{"compound": "spinel cadmium indate", "space_group": "Fd-3m", "method": "r2SCAN+D4", "average electron effective mass [m0]": 0.19}
{"compound": "monoclinic Si8CGe7", "space_group": "C2", "system": "+0.75% biaxial strain in the (001) plane", "method": "DFT-PBEsol", "remark": "doubtful: the gap is so narrow that the bands may be inverted", "average electron effective mass [m0]": 0.28}
{"compound": "trigonal GaAlInN3", "space_group": "P3m1", "method": "DFT-r2SCAN", "average electron effective mass [m0]": 0.29}
{"compound": "WMoO6", "system": "two-dimensional structure, -2% biaxial strain in its plane", "method": "GLLB-SC", "average electron effective mass [m0]": 0.48}